| Compound | Symmetry | System | Functional | Remark | Result |
|---|---|---|---|---|---|
| YSc2N3 | I4/mmm | (110) surface, 4.6 Å film | PBE | doubtful: it includes the strain energy of another functional's geometry | surface energy 0.93 J/m² |
| FeCo₄(110) slab | I4/mmm | 7.1 Å thin film | PBE | - | density of states within about 0.2 eV of the Fermi level 1.155 states/eV per atom; spin polarisation near the Fermi level -72.62 %; largest spin moment on one atom 2.901 μB |
| Au₃CuSn₄ | C2/m | - | PW91 | - | formation energy -0.07 eV per atom |
| MgCdZn₃Se₅ | R3m | - | PBEsol | - | lattice constant a 4.081 Å; lattice constant c 50.48 Å; density 4.981 g/cm³; mean distance to the nearest neighbour 2.472 Å; shortest distance between two atoms 2.432 Å |
| Si2GeC | P-4m2 | - | revPBE | - | volume 15.7 Å³ per atom |
| ilmenite-type MnGeO₃ | - | substitutional gold on the manganese site, 1/8 substitution | r2SCAN | - | net spin moment of the cell 4.002 μB; largest spin moment on one atom 4.515 μB |
| TiPt2S2Se4 | Cm | sheet, 1 layer | rev-vdW-DF2 | doubtful | ionization energy 5.62 eV |
| Mn3Co3Pt2 | P4mm | Au substituting for Pt (next to 8 Co and 4 Mn), 12.5% Au | PBEsol | not the ground state | density of states within about 0.4 eV of the Fermi level 1.099 states/eV per atom; spin polarisation near the Fermi level -33.01 %; net spin moment of the cell 66.18 μB; largest spin moment on one atom 3.506 μB |